Compound & Space group & Case & Method & Typical Ni–Ni nearest-neighbor distance [Å] & Typical shortest Ni–Ti distance for each Ni atom [Å] & Typical shortest Ni–Si distance for each Ni atom [Å] & Typical Ti–Ti nearest-neighbor distance [Å] & Typical shortest Ti–Si distance for each Ti atom [Å] & Typical Si–Si nearest-neighbor distance [Å] \\
\hline
TiSi$_2$ & Fddd & Ni randomly substituted for Ti, 2.9 per 100 lattice sites, or 9% of the Ti sites & PBEsol & 4.60 & 3.11 & 2.43 & 3.15 & 2.52 & 2.50 \\